Calculated properties

BN [F-43m], Mg replacing B, atoms exchanged with reservoirs of the pure elements | rev-vdW-DF2 with HSE06 band edges (remark: not converged with the cell's size; not checked against measurements) | formation energy with the Fermi level at midgap: 5.33 eV | preferred defect charge q with the electron chemical potential at mid-gap: -1 e
InP, Si replacing P, atoms exchanged with reservoirs of the pure elements | rev-vdW-DF2 with HSE06 band edges (remark: not checked against measurements) | formation energy with the Fermi level at midgap: 1.55 eV | preferred defect charge q with the electron chemical potential at mid-gap: -1 e
β-Ga2O3, Zn replacing Ga, 4i site, CN = 4 (O), d_avg = 1.85 Å, each μ equal to that of the pure element | r²SCAN with HSE06 band edges (remark: not checked against measurements) | formation energy with the Fermi level at midgap: 2.47 eV | preferred defect charge q with the electron chemical potential at mid-gap: -1 e
zinc-blende ZnSe [F-43m], Si on Zn's site, with the pure elements as reservoirs | r²SCAN with HSE06 band edges (remark: not checked against measurements) | formation energy with the Fermi level at midgap: 2.20 eV | preferred defect charge q with the electron chemical potential at mid-gap: 2 e
ferroelectric orthorhombic ZrO2, C replacing Zr, atoms exchanged with reservoirs of the pure elements | r²SCAN with HSE06 band edges (remark: not checked against measurements) | formation energy with the Fermi level at midgap: 9.10 eV | preferred defect charge q with the electron chemical potential at mid-gap: 0.00 e
ZnTe [F-43m], F on Te's site, with the pure elements as reservoirs | DFT-HSE06 (remark: not checked against measurements) | formation energy with the Fermi level at midgap: -1.01 eV | preferred defect charge q with the electron chemical potential at mid-gap: 1 e | formation energy in the +1 charge state with the Fermi level at the valence band maximum: -2.18 eV | formation energy in the -1 charge state with the Fermi level at the valence band maximum: 0.60 eV
tetragonal BaTiO3 [P4mm], Al replacing Ti, atoms exchanged with reservoirs of the pure elements | DFT-HSE06 (remark: the perfect host is probably unstable at 0 K; a hybrid suits this metal reservoir poorly; not checked against measurements) | formation energy with the Fermi level at midgap: 2.49 eV | preferred defect charge q with the electron chemical potential at mid-gap: -1 e | formation energy in the +1 charge state with the Fermi level at the valence band maximum: 2.79 eV | formation energy in the -1 charge state with the Fermi level at the valence band maximum: 4.17 eV
beta-Si3N4, Pb replacing Si, atoms exchanged with reservoirs of the pure elements | DFT-HSE06 (remark: not checked against measurements) | formation energy with the Fermi level at midgap: 7.17 eV | preferred defect charge q with the electron chemical potential at mid-gap: 0.00 e | formation energy in the 0 charge state with the Fermi level at the valence band maximum: 7.17 eV | formation energy in the -2 charge state with the Fermi level at the valence band maximum: 13.63 eV